Computed values

1. orthorhombic strontium manganese fluoride (SrMnF₄) (Cmcm, no. 63): HSE06 hybrid DFT calculated band gap 4.50 eV
2. monoclinic ordered ScHf₀.₅Zr₀.₅As₂ (P2/m, no. 10): r2SCAN meta-GGA calculated band gap 0.00 eV
3. C12H17KO (P21): r2SCAN+rVV10 calculated band gap 3.15 eV
4. monoclinic C₁₃H₁₉N₃O₂ (P2₁, no. 4): HSE06 hybrid DFT calculated band gap 4.85 eV
5. tetragonal thallium barium actinium fluoride (TlBa₂AcF₈) (I4̄m2, no. 119): HSE06 hybrid DFT calculated band gap 6.29 eV
6. monoclinic indium plutonium chloride (InPuCl₄) (C2/c, no. 15): HSE06 hybrid DFT calculated band gap 2.81 eV
7. triclinic Ra(AsF₆)₂ (P1, no. 1): HSE06 hybrid DFT calculated band gap 8.01 eV
8. H (P63/mmc): HSE06 hybrid DFT calculated band gap 10.21 eV; vs measured: H2 (solid, P63/mmc): band gap 15.0 eV (solid molecular hydrogen)
9. orthorhombic Rb₂MnBr₃Cl (Ama2, no. 40): HSE06 hybrid DFT calculated band gap 4.87 eV
10. Ni2VO3(PO4) (Cm): HSE06 hybrid DFT calculated band gap 3.66 eV
11. tetragonal Ac₂ONI (I4̄m2, no. 119): HSE06 hybrid DFT calculated band gap 2.03 eV
12. orthorhombic yttrium bismuth chromium oxide (YBiCr₂O₈) (F222, no. 22): HSE06 hybrid DFT calculated band gap 1.66 eV